{"compound": "La4GaAsSe2", "space_group": "P2/m", "method": "r2SCAN+rVV10", "mean La Bader volume [Å^3]": 24.0, "mean Ga Bader volume [Å^3]": 35.6, "mean As Bader volume [Å^3]": 35.1, "mean Se Bader volume [Å^3]": 34.1}
{"compound": "Al2SiSe", "space_group": "I-42d", "method": "r²SCAN", "mean Al Bader volume [Å^3]": 8.5, "mean Si Bader volume [Å^3]": 40.0, "mean Se Bader volume [Å^3]": 36.7}
{"compound": "V2IrPd", "space_group": "Pmmn", "method": "r²SCAN", "mean V Bader volume [Å^3]": 9.8, "mean Ir Bader volume [Å^3]": 19.9, "mean Pd Bader volume [Å^3]": 16.6}
{"compound": "Zr5CP3", "space_group": "P6_3/mcm", "method": "r²SCAN", "mean Zr Bader volume [Å^3]": 13.8, "mean C Bader volume [Å^3]": 12.9, "mean P Bader volume [Å^3]": 21.8}
{"compound": "Ra2NpS4", "space_group": "Pbam", "method": "r2SCAN+rVV10", "mean Ra Bader volume [Å^3]": 31.3, "mean Np Bader volume [Å^3]": 20.0, "mean S Bader volume [Å^3]": 33.0}
{"compound": "Y4Fe7Ge6", "space_group": "Im-3m", "method": "r²SCAN", "mean Y Bader volume [Å^3]": 14.6, "mean Fe Bader volume [Å^3]": 14.9, "mean Ge Bader volume [Å^3]": 21.2}
{"compound": "Pt3AuBi8", "space_group": "R-3", "method": "r2SCAN+rVV10", "mean Pt Bader volume [Å^3]": 24.2, "mean Au Bader volume [Å^3]": 25.1, "mean Bi Bader volume [Å^3]": 26.9}
{"compound": "Ca2GaSn2", "space_group": "P4/mbm", "method": "r²SCAN", "mean Ca Bader volume [Å^3]": 15.6, "mean Ga Bader volume [Å^3]": 30.7, "mean Sn Bader volume [Å^3]": 37.0}
{"compound": "Y2NbPt4Ge3", "space_group": "P-4m2", "method": "r²SCAN", "mean Y Bader volume [Å^3]": 15.4, "mean Nb Bader volume [Å^3]": 14.6, "mean Pt Bader volume [Å^3]": 23.5, "mean Ge Bader volume [Å^3]": 16.0}
{"compound": "Mg4Au3As", "space_group": "R-3m", "method": "r²SCAN", "mean Mg Bader volume [Å^3]": 5.9, "mean Au Bader volume [Å^3]": 29.6, "mean As Bader volume [Å^3]": 32.5}
{"compound": "Cs2TlCuF6", "space_group": "I4/mmm", "method": "r2SCAN+U", "mean Cs Bader volume [Å^3]": 31.4, "mean Tl Bader volume [Å^3]": 19.6, "mean Cu Bader volume [Å^3]": 9.1, "mean F Bader volume [Å^3]": 14.2}
{"compound": "Mg2In7", "space_group": "P-31m", "method": "r²SCAN", "mean Mg Bader volume [Å^3]": 9.2, "mean In Bader volume [Å^3]": 29.4}